Calculated properties

* Hf2Nb2SeS3Te4 [P1, no. 1]: rVV10 E_form -0.90 eV per atom
* CsTl2NbTe4 [I-42m, no. 121], (100) surface plane, film 20.5 angstroms in thickness: HISS ionization potential (IP) 5.77 eV
* Mg4Cd3Hg3S2Se8 [Pm, no. 6]: WC hole effective mass (harmonic mean over directions) 0.161 m₀, ΔE_mix vs. R3m Mg2Cd3SSe4 and R3m Mg2Hg3SSe4 1.746 meV per atom
* Ca2LaGa6 [P6/mmm], (10-10) surface, 12.7 Å film: DFT-PBEsol vacuum work function 4.12 eV
* InGa7Sb8 [Pmm2, no. 25]: DFT-HSE06 theoretical maximum bandgap in the neighbourhood of the Fermi energy 0.571 eV, theoretical energy separation between the highest filled and lowest empty states 0.571 eV
* Ba3Ge2Te6 [I4/mmm], neutral N interstitial, 33-atom cell, from the pure elements: DFT-PBEsol defect formation energy 1.49 eV
* stannite Cu2CdSnSe4 [I-42m]: M08-HX theoretical energy separation between the highest filled and lowest empty states 3.258 eV
* Rb2CaMgSb2 [P-4m2], neutral Ca vacancy, 24-atom cell, from the pure elements: DFT-PBEsol (remark: doubtful) defect formation energy 3.65 eV
* W2NCl8 [P-1], O substituting for N, 1 in 4: DFT-HSE06 electronic DOS in a window of about ±0.4 eV centered on the Fermi energy 0.244 states/eV per atom
* Sc2MoSi2 [P4/mbm, no. 127], tantalum atom occupying a scandium lattice site (Ta_Sc), 1 out of 12: OFR2 electronic DOS in a window of about ±0.4 eV centered on the Fermi energy 0.571 states/eV per atom
* φ-AgIn2 [I4/mcm, no. 140], aluminum atom occupying an indium lattice site (Al_In), 25% Al doping: DFT-r2SCAN a 6.722 Å, lattice parameter c 5.645 Å, average of the 15 shortest interatomic distances from the doping site 3.305 Å, relative change in mean atomic volume -5.637 %
* Pd12CuSb3 [P4/mmm, no. 123], neutral palladium vacancy (V_Pd) (site 1 of 5), vs. pure elements, 32 atoms/cell: BEEF-vdW (remark: doubtful: it includes the strain energy of another functional's geometry) defect formation energy 0.95 eV
* BaSbAsO6 [P312, no. 149], (11-20) surface plane, film 10.3 angstroms in thickness: r2SCAN+rVV10 (remark: doubtful: it includes the strain energy of another functional's geometry) surface energy σ 1.07 J/m^2
* Ru2PN3 [Pm, no. 6]: OFR2 electronic DOS in a window of about ±0.4 eV centered on the Fermi energy 0.374 states/eV per atom, ΔE_mix vs. Pnnm RuN2 and Pnnm RuP2 112.5 meV per atom
* Ti5RhPd4 [P4/mmm]: rVV10 electronic DOS in a window of about ±0.2 eV centered on the Fermi energy 1.265 states/eV per atom
* WAl3 [C2/m], neutral H interstitial, 32-atom cell, W-rich: DFT-r2SCAN defect formation energy 0.57 eV
* MgYNi2Si2 [P-3m1, no. 164], (10-10) surface plane, film 17.4 angstroms in thickness: DFT-HSE06 vacuum work function 4.68 eV
* Au8CuIn2 [Immm, no. 71], (001) surface plane, film 5.9 angstroms in thickness: DFT-PBEsol (remark: doubtful) electronic DOS in a window of about ±0.2 eV centered on the Fermi energy 0.295 states/eV per atom
* NbIr, (101) film, about 9 Å thick, with V for the outermost Nb: MGGAC electronic DOS in a window of about ±0.2 eV centered on the Fermi energy 0.751 states/eV per atom, spin polarisation near the Fermi level 1.17 %, highest spin magnetic moment among all atomic sites 1.805 μ_B
* Rb2NiCl5 [I4mm], (100) surface, 10.5 Å film: vdW-DF2 highest spin magnetic moment among all atomic sites 0.670 μ_B
* YAuAgIn [Imm2, no. 44]: SevenNet-l3i5 (machine-learned potential) Hill-averaged shear modulus GH 14.47 GPa, Hill-averaged Young's modulus 41.15 GPa, VRH Poisson's ratio 0.422, aggregate compressional wave velocity VP 3.298 km/s, vt (polycrystal) 1.210 km/s, Debye temperature from elastic constants 147.4 K
* Ti2MoAl3, thin (100)-oriented layer, around 8 Å in thickness, indices relative to the ordered structure's axes, outermost Al exchanged for Ge: vdW-DF-cx theoretical band-gap energy 0.00 eV
* Ru2PtGa3 [P4/mmm, no. 123]: WC electronic DOS in a window of about ±0.2 eV centered on the Fermi energy 0.460 states/eV per atom
* Ti2GeO6 [P42/mnm, no. 136]: LDA+U CBM effective mass 1.11 m₀
* Ge2SbTeSe2 [Pm, no. 6]: r2SCAN+rVV10 crystallographic density Dx 5.574 g/cm3, mean nearest-neighbour (NN) spacing 2.591 Å, a 8.170 Å, b lattice parameter 3.806 Å, lattice parameter c 10.59 Å, lattice angle β of the conventional cell 90.89 deg
* Mg4PbSe5 [Imm2, no. 44], tellurium atom occupying a selenium lattice site (Te_Se) (next to 4 Mg), 2.86% Te doping: DFT-r2SCAN theoretical maximum bandgap in the neighbourhood of the Fermi energy 1.837 eV, theoretical energy separation between the highest filled and lowest empty states 1.837 eV
* Fe3SnGe [R-3m, no. 166], (10-11) surface plane, film 17.0 angstroms in thickness: DFT-PBEsol vacuum work function 4.59 eV
* Al5As3Sb2 [Cm, no. 8]: DFT-HSE06 theoretical band-gap energy 1.68 eV
* K2PdS2 [Cmc21, no. 36], (010) surface plane, film 11.5 angstroms in thickness: HISS+SOC theoretical band-gap energy 1.82 eV
* BaCuPS4 [I-4, no. 82]: DFT-HSE06 theoretical Eg (direct) 3.431 eV
* TiFe2Rh, thin (110)-oriented layer, ≈8 Å thick, Fe → Mn substitution at the outermost Fe sites: DFT (LDA) electronic DOS in a window of about ±0.2 eV centered on the Fermi energy 1.009 states/eV per atom, spin polarisation near the Fermi level -26.82 %, highest spin magnetic moment among all atomic sites 3.169 μ_B
* RbSO2H [C2/m, no. 12], selenium atom occupying an oxygen lattice site (Se_O) (site 2 of 3), 1 out of 16: DFT-r2SCAN theoretical maximum bandgap in the neighbourhood of the Fermi energy 2.712 eV, theoretical energy separation between the highest filled and lowest empty states 2.712 eV